Calculated properties

BAl₂InSb₂As₂ (Amm2) by PBE (remark: doubtful: it includes the strain energy of another functional's geometry) => enthalpy of mixing ΔH_mix from the Amm2 end members BAl₃Sb₂As₂ and BIn₃Sb₂As₂ 19.30 meV/atom
In2GaSe3 (P1) by PBE+D3(BJ) => lowest zone-center optical phonon frequency (negative if imaginary) 42.48 cm^-1
Al3In2GaSe6, sheet by PBE => formation energy -0.65 eV per atom
Cd3Hg2Se2Te3 (Cm), neutral Se vacancy (next to 1 Cd and 3 Hg), 30-atom cell by HSE06 => calculated largest energy gap near the Fermi level 1.151 eV, calculated E_gap (HOMO-LUMO) 1.151 eV
SnPb2Ge3Se6, sheet by PBEsol (remark: doubtful) => ionization energy 4.78 eV
Sb₂SSeTe (R3m) by PBE+D3(BJ) => atomic volume 26.9 Å³/atom
Sn₂Si₉Ge (Fmm2) by vdW-DF2 => average electron effective mass 0.19 mₑ
Pt₂SeSTe₂ (P3m1) by r2SCAN (remark: doubtful: it includes the strain energy of another functional's geometry) => enthalpy of mixing ΔH_mix from the P-3m1 end members PtSTe and PtSeTe 1.981 meV/atom